Calculated properties

[PET-OMat-S (machine-learned potential)] tetragonal tin(II) bromide iodide (SnIBr) (P4/nmm, #129): formation energy per atom = -0.68 eV atom⁻¹